DFT results

| compound | case | functional | remark | result |
|---|---|---|---|---|
| decomposition of surface-bound (CH₃)₃CNH₂ to surface-bound CH₃C(CH₂)(CH₃)NH₂ and H on Rh(111) with 3.0 coadsorbed CH₂CHCH₂ per nm² | slab cell with a surface area of 1.01 nm² | optB88-vdW//rev-vdW-DF2 | the same calculation in rev-vdW-DF2 missed its lab check on clean surfaces' barriers; the layer rearranges into a higher form than its reference, and a lower one may exist | activation barrier from the adsorbed reactant 1.01 eV |
| decomposition of adsorbed SiF₄ to adsorbed SiF₃ and adsorbed F on silicon-terminated tetragonal WSi₂(112) with 14.5 extra silicon atoms preadsorbed per square nanometer | slab cell with a surface area of 1.24 nm² | RPBE//rev-vdW-DF2 | an adsorbed state may be short-lived; the barrier may be far too high, as the path may not begin at the reactant's lowest pose; the search may have missed a lower arrangement of the layer; DFT didn't follow the whole path | activation barrier from the adsorbed reactant 1.03 eV |
| reaction Ti(N(CH3)2)2Cl2* → Ti(N(CH3)2)2Cl* + Cl* on Si-terminated C54-TiSi2(111) precovered with 7.3 CH3 per nm² | slab cell with a surface area of 1.36 nm² | RPBE//rev-vdW-DF2 | the surface itself rearranges; the layer rearranges into a lower form than its reference; an adsorbed state may be short-lived; the layer has a lower arrangement that the search missed; counts from the reactant's rearranged layer; the top may be too high, as its layer is in a higher form than the reactant's; may include a further rebuilding of the surface; the reactant is unbound in this method, so this means little | activation barrier from the adsorbed reactant 2.56 eV |
| surface reaction IrCl(CO)₃_ads → Ir(CO)₃_ads + Cl_ads on Ir(111) with 15.5 × 10¹⁴ cm⁻² of preadsorbed Zn | slab cell with a surface area of 1.03 nm² | RPBE//rev-vdW-DF2 | it may split as it lands; DFT didn't follow the whole path | activation barrier from the adsorbed reactant 0.15 eV |
| adsorbed CHCNH₂ → adsorbed CHCNH + adsorbed H on θ-CuAl₂(101) with Al/Cu termination | - | rev-vdW-DF2 | this method missed its lab check; the surface itself rearranges | activation barrier from the adsorbed reactant 1.36 eV; energy of the transition state relative to the gas-phase reactant -1.16 eV |
| the reaction N2O* → N2* + O* on Mo(110) precovered with 8.9 Cl per nm² | 1.12 nm² cell | optB88-vdW//rev-vdW-DF2 | the same calculation in rev-vdW-DF2 missed its lab check on clean surfaces' barriers; the layer rearranges into a higher form than its reference, and a lower one may exist; an adsorbed state may be short-lived; the barrier may be far too high, as the path may not begin at the reactant's lowest pose | activation barrier from the adsorbed reactant 0.43 eV |
| the reaction Ru(C2H5)Cp(CO)2* → Ru(C2H4)Cp(CO)2* + H* on Ru(0001) precovered with 10.1 O per nm² | 1.59 nm² cell | r2SCAN+rVV10//rev-vdW-DF2 | the same calculation in rev-vdW-DF2 missed its lab check on clean surfaces' barriers | activation barrier from the adsorbed reactant 1.20 eV |
| the reaction Hf(NH2)F* → Hf(HF)(NH)* on Hf/N-terminated HfN(100) | - | rev-vdW-DF2 | this method missed its lab check; the path's real top is probably higher; probably too high; only an estimate, as no saddle converged; a reactant or product has no intact minimum | activation barrier from the adsorbed reactant 2.84 eV |
| the reaction SiHCl3* → SiCl3* + H* on Si-terminated MnP-type RhSi(011) (axes b < a < c) precovered with 10.1 F per nm² | 1.58 nm² cell | RPBE//rev-vdW-DF2 | the surface itself rearranges; the layer rearranges into a lower form than its reference; the layer has a lower arrangement that the search missed; counts from the reactant's rearranged layer; the top may be too high, as its layer is in a higher form than the reactant's; may include a further rebuilding of the surface; the reactant is unbound in this method, so this means little | activation barrier from the adsorbed reactant 1.16 eV |
| reaction Ti(CH3)Cp2* → TiCp2* + CH3* on Si/Ti-terminated Ti5Si3(0001) | - | RPBE//rev-vdW-DF2 | the program warned about an electronic state; an adsorbate's ring lies on the surface, and has nearly left its metal | activation barrier from the adsorbed reactant 0.56 eV |
| Al(iPr-amd)(C₂H₅)* -> Al(C₂H₅)* + iPr-amd* on the Al-terminated (100) surface of NiAl | iPr-amd: N,N'-diisopropylacetamidinate | RPBE//rev-vdW-DF2 | DFT didn't follow the whole path | activation barrier from the adsorbed reactant 0.80 eV |
| the reaction Al(N(CH3)2)2(acac)* → Al(N(CH3)2)2* + acac* on Al-terminated Ni2Al3(10-11) | acac: acetylacetonate | RPBE//rev-vdW-DF2 | the saddle has no imaginary mode on a rigid slab | activation barrier from the adsorbed reactant 0.95 eV; energy of the transition state relative to the gas-phase reactant -0.26 eV |